DFT results

Within DFT (r2SCAN), an O atom (bonded to 4 In; 3.25 Å from the defect) at an O vacancy (charge 0; the missing O was bonded to 2 In and 2 Zn; nearest metals In at 1.6 Å, In at 1.9 Å, Zn at 2.4 Å, Zn at 3.1 Å and Ga at 3.6 Å) in a-InGaZnO4 at a low density of 5.53 g/cm³ (remark: not checked against measurements; a learned potential made the glass; with the core hole its sign may differ) is found to have an initial-state chemical shift of the O 1s binding energy from its mean in the defect-free film of -0.52 eV and an O 1s binding energy shift in the initial-state approximation, relative to the same atom without the defect of -0.09 eV.